{"compound": "chalcopyrite beryllium silicon nitride", "method": "GW (G₀W₀@r2SCAN)", "calculated VBM–CBM gap [eV]": 5.4}
{"compound": "InAl₄P₃As₂", "space_group": "R3m", "system": "at 1.5 GPa", "method": "MGGAC", "calculated VBM–CBM gap [eV]": 1.9}
{"compound": "BaHfP₂O₈", "space_group": "P3̄m1", "system": "biaxially strained by -0.75% in the (0001) plane", "method": "HSE06", "calculated VBM–CBM gap [eV]": 6.3}
{"compound": "BeZnGe₂As₄", "space_group": "I4̄", "method": "PBEsol", "calculated VBM–CBM gap [eV]": 0.5}
{"compound": "wurtzite CdSe", "space_group": "P63mc", "experiment": "band gap = 1.73 eV (wurtzite, at Γ)", "method": "DD-r2SCANH", "calculated VBM–CBM gap [eV]": 2.0}
{"compound": "ZrTiHfS₆", "space_group": "Cm", "method": "r2SCAN+rVV10", "calculated VBM–CBM gap [eV]": 0.7}
{"compound": "Tl₄BiSb₃", "space_group": "I4/mmm", "system": "constrained to the In₄BiSb₃ lattice", "method": "HSE06+D3(BJ)", "calculated VBM–CBM gap [eV]": 0.0}
{"compound": "InGaPSb", "space_group": "R3m", "system": "on the lattice of InGaAsSb", "method": "HSE06", "calculated VBM–CBM gap [eV]": 0.0}